DFT results

Calculations on a bilayer of α-In2Se3 (fourfold side down) on α-In2Se3 (fourfold side up) in AcBbA BaAcB stacking (site order: bottom to top, uppercase = anion) with rev-vdW-DF2 (remark: not checked against measurements; sensitive to the choice of valence shells) yield an interlayer gap Δz between the interfacial atomic planes of 3.091 Å.
Calculations on bilayer PtS$_{2}$ (antiparallel, AbC AcB stacking) (biaxial strain of +4%, stacking sequence read from the bottom up, capital letters denote anions) with rev-vdW-DF2 (remark: not checked against measurements; sensitive to the choice of valence shells) yield an interlayer gap Δz between the interfacial atomic planes of 2.690 Å.